Simulation summary

GGA-PBE run on PdNiGeSi (No. 26) finished: formation energy from the elements = -0.4 eV per atom
r2SCAN+rVV10 run on Fe2Co2PdPtMnNi (No. 160) (remark: doubtful: it includes the strain energy of another functional's geometry) finished: formation energy from the elements = 0.0 eV per atom
DFT-LDA run on strontium platinum arsenide SrPtAs (No. 194) finished: formation energy from the elements = -1.0 eV per atom
WC run on IrNiGeSi (No. 31) (remark: doubtful: it includes the strain energy of another functional's geometry) finished: formation energy from the elements = -0.5 eV per atom
rev-vdW-DF2 run on PTaC2 (No. 160) (remark: doubtful: it includes the strain energy of another functional's geometry) finished: formation energy from the elements = 0.3 eV per atom
PBE+D3 run on Al4SbPAs2 (No. 6) finished: formation energy from the elements = -0.4 eV per atom
PBE+D3(BJ) run on TiSn3S7Se (No. 8), nanosheet, 1 layer finished: formation energy from the elements = -0.6 eV per atom
DFT-LDA run on HfPt2SSe5 (No. 8), nanosheet, 1 layer (remark: doubtful: it includes the strain energy of another functional's geometry) finished: formation energy from the elements = -0.7 eV per atom
DFT-LDA run on SnGe2Sb6S3Te9 (No. 8) (remark: doubtful: it includes the strain energy of another functional's geometry) finished: formation energy from the elements = -0.2 eV per atom
PET-MAD-S 1.6 (machine-learned potential) run on In3Al2As2Sb3 (No. 160) finished: formation energy from the elements = -0.3 eV per atom
SevenNet-l3i5 (machine-learned potential) run on theta-TaN (P-6m2) finished: formation energy from the elements = -1.2 eV per atom [expt.: TaN (hexagonal): formation enthalpy = -251 kJ/mol (298 K)]
GGA-PBE run on Zr2Sn2S7Se (P3m1) (remark: doubtful: it includes the strain energy of another functional's geometry) finished: formation energy from the elements = -0.9 eV per atom